DFT results

Compound & Symmetry & Functional & Remark & top zone-centre optical mode [cm⁻¹] \\
\hline
PdMnO2 & R-3m & PET-OMat-S (machine-learned potential) & without LO-TO splitting & 539 \\